{"formula": "Si₃Ge₂Sn", "sg": "#119", "case": "uniaxial strain ε = -3.6% along [001]", "xc": "DFT-PBEsol", "strain energy per atom [meV atom⁻¹]": 8.067, "uniaxial stress σ (positive in tension) [GPa]": -2.876}
{"formula": "Sr₂CuInO₃Te", "sg": "#129", "xc": "GW (G0W0@r2SCAN)", "computed bandgap energy [eV]": 1.09}